Computed values

At the PET-OMAD-S (machine-learned potential) level, Ag8Si in I4/mmm shows a lowest optical phonon frequency at Γ (imaginary shown as negative) of 83.10 cm^-1.
According to PET-MAD-S 1.6 (machine-learned potential), TiPt2Al in P4/mmm ((001) in-plane biaxial strain of -1%) has a lowest optical phonon frequency at Γ (imaginary shown as negative) of 74.95 cm^-1.
At the MACE-MPA-0 (machine-learned potential) level, Na2ZrSeO6 in R-3 shows a lowest optical phonon frequency at Γ (imaginary shown as negative) of 59.41 cm^-1.
At the EAM (force field) level, Ni2Pt7 in Fmmm shows a lowest optical phonon frequency at Γ (imaginary shown as negative) of 78.01 cm^-1.
At the PET-OMat-S (machine-learned potential) level, MnFe4Co4Ni in P4mm shows a lowest optical phonon frequency at Γ (imaginary shown as negative) of 59.03 cm^-1.
According to MACE-MPA-0+D3(BJ) (machine-learned potential), ZnHgSSe in P3m1 ((10-10) in-plane biaxial strain of -3%) has a lowest optical phonon frequency at Γ (imaginary shown as negative) of 28.19 cm^-1.
At the PET-OMAD-S (machine-learned potential) level, ordered Sn0.5Si0.5P in I-42d shows a lowest optical phonon frequency at Γ (imaginary shown as negative) of 55.38 cm^-1.
According to PBEsol, Cd3HgS2Te2 in R3m has a lowest optical phonon frequency at Γ (imaginary shown as negative) of 18.32 cm^-1.
At the PBEsol level, LuWN3 in R3c shows a lowest optical phonon frequency at Γ (imaginary shown as negative) of 107.0 cm^-1, an average high-frequency dielectric constant of 13.29 and a long-wavelength refractive index n∞ averaged over polarisation directions of 3.645.
At the PBEsol level, Al3PAs2 in P-3m1 shows a lowest optical phonon frequency at Γ (imaginary shown as negative) of 97.42 cm^-1.
At the HSE06 level, Ti2Ir3Ru3 in P-3m1 shows a lowest optical phonon frequency at Γ (imaginary shown as negative) of 79.73 cm^-1.
According to LDA, SrCd2As2 in P-3m1 (+0.8% uniaxial strain along [0001]) has a lowest optical phonon frequency at Γ (imaginary shown as negative) of 62.14 cm^-1.
At the EAM (force field) level, Fe2PdNi5 in Pbam shows a lowest optical phonon frequency at Γ (imaginary shown as negative) of 50.69 cm^-1.
At the PET-OMat-S (machine-learned potential) level, TaTi3Si2 in Fmm2 shows a lowest optical phonon frequency at Γ (imaginary shown as negative) of 121.9 cm^-1.
According to SevenNet-l3i5 (machine-learned potential), Ca2ZnSb2 in C2/m has a lowest optical phonon frequency at Γ (imaginary shown as negative) of 33.97 cm^-1.
At the EAM (force field) level, Ag2Ni5 in I4/mmm shows a lowest optical phonon frequency at Γ (imaginary shown as negative) of 65.13 cm^-1.
At the SevenNet-0 (machine-learned potential) level, Cd2Gd in Fd-3m shows a lowest optical phonon frequency at Γ (imaginary shown as negative) of 30.30 cm^-1.
At the PET-OMAD-S (machine-learned potential) level, GaAlAsSb in P3m1 shows a lowest optical phonon frequency at Γ (imaginary shown as negative) of 49.49 cm^-1.
At the PET-OMAD-S (machine-learned potential) level, Tl2Al2SeS3 in C2/m shows a lowest optical phonon frequency at Γ (imaginary shown as negative) of -27.48 cm^-1.
At the PET-OMat-S (machine-learned potential) level, CoIr2PdGe4 in Pm shows a lowest optical phonon frequency at Γ (imaginary shown as negative) of 78.08 cm^-1.
At the PET-OMat-S (machine-learned potential) level, Mn2Co2PdPt5Ni6 in Fmm2 shows a lowest optical phonon frequency at Γ (imaginary shown as negative) of 59.63 cm^-1.
At the PET-OMAD-S (machine-learned potential) level, ScIn2Al2Sb5 in R3m shows a lowest optical phonon frequency at Γ (imaginary shown as negative) of 11.36 cm^-1.
According to SevenNet-l3i5 (machine-learned potential), LaTeF in P4/nmm has a lowest optical phonon frequency at Γ (imaginary shown as negative) of 60.04 cm^-1.
At the MACE-MPA-0 (machine-learned potential) level, MoRh2Co in Cmcm shows a lowest optical phonon frequency at Γ (imaginary shown as negative) of 97.90 cm^-1.